Calculated properties

| Formula | Symmetry | System | Theory | Result |
|---|---|---|---|---|
| rhombohedral MgSnSTe | R3m, rhombohedral | (11-20) surface, 18.3 Å thick film | DFT (LDA) | ionization potential 4.42 eV |
| monoclinic TaWCN | Cm, monoclinic | - | PET-MAD-S 1.6 (machine-learned potential) | shear modulus (Hill average) 189.5 GPa; Young's modulus (Hill average) 465.1 GPa; highest zone-centre vibration of the computed cell 620.4 cm⁻¹; energy of mixing from TaWN2 and TaWC2 in the Pmm2 structure -113.1 meV/atom; Poisson's ratio (Hill average) 0.227; longitudinal speed of sound in a polycrystal 5.952 km/s |